| crystal | space group | case | theory | result |
|---|---|---|---|---|
| CoIr2PdSi2Ge2 | Pm | 1 + 1 superlattice | PBEsol | density of electronic states g(E) within roughly 0.4 eV on either side of the Fermi level 0.350 states/eV per atom |
| Fe3AlSiGe | P4/mmm | 1 + 1 superlattice | HSE06 | density of electronic states g(E) within roughly 0.4 eV on either side of the Fermi level 0.188 states/eV per atom |
| tetragonal AlW₂Nb | P4/mmm, #123 | - | LDA | density of electronic states g(E) within roughly 0.4 eV on either side of the Fermi level 0.756 states/eV per atom |
| HfW2N | P4/nmm | - | HSEsol | density of electronic states g(E) within roughly 0.4 eV on either side of the Fermi level 0.377 states/eV per atom |
| orthorhombic GaAlPt₂Co₂Mn₂ | Pmn2₁, #31 | 2/2 superlattice | PBEsol | density of electronic states g(E) within roughly 0.4 eV on either side of the Fermi level 0.348 states/eV per atom; spin polarisation near the Fermi level 31.19 %; largest local spin magnetic moment μ_spin 3.378 Bohr magnetons |
| hexagonal GaMgTi | P6₃/mmc, #194 | - | r2SCAN+D3(BJ)-ATM | density of electronic states g(E) within roughly 0.4 eV on either side of the Fermi level 0.574 states/eV per atom |
| Cr2Rh | Fd-3m | - | AM05 | density of electronic states g(E) within roughly 0.4 eV on either side of the Fermi level 0.913 states/eV per atom |
| orthorhombic SnTi₃ | Pmmn, #59 | - | LDA | density of electronic states g(E) within roughly 0.4 eV on either side of the Fermi level 1.165 states/eV per atom |
| tetragonal Co₃PtZr₂Ge₄ | P4̄m2, #115 | - | SCAN | density of electronic states g(E) within roughly 0.4 eV on either side of the Fermi level 0.474 states/eV per atom |
| orthorhombic Y₂La₂GePTe₂ | Cmm2, #35 | 2/2 superlattice | HSE06 | density of electronic states g(E) within roughly 0.4 eV on either side of the Fermi level 0.239 states/eV per atom |
| monoclinic Zn₄AuCuPt₂La₂ | P2₁/m, #11 | 2/2 superlattice | PBEsol | density of electronic states g(E) within roughly 0.4 eV on either side of the Fermi level 0.543 states/eV per atom |
| Zr2CN | P4/mmm | 1 + 1 superlattice | HSE03 | density of electronic states g(E) within roughly 0.4 eV on either side of the Fermi level 0.211 states/eV per atom |